When MoWSi3C5 (Cm) is calculated with OFR2 (remark: doubtful: it includes the strain energy of another functional's geometry), the mixing energy relative to W₂Si₃C₅ and Mo₂Si₃C₅ in the Imm2 structure is 0.304 meV atom⁻¹. When the (110) La₂IrPd surface (P4/mmm, no. 123) (7.6 Å film) is calculated with r²SCAN, the work function Φ is 2.94 eV. We ran r²SCAN on GaAl₂P₃ (P31m, no. 157) and found that its lattice parameter along the a axis is 6.684 Å and its unit-cell edge length c is 6.351 Å. When a slab cut parallel to the (100) plane of Ti₆RuFe (about 11 Å thick ({110} on the underlying tetragonal axes), with Mn for the outermost Fe) is calculated with HSE, the density of states within about 0.2 eV of the Fermi energy is 0.809 states/eV per atom.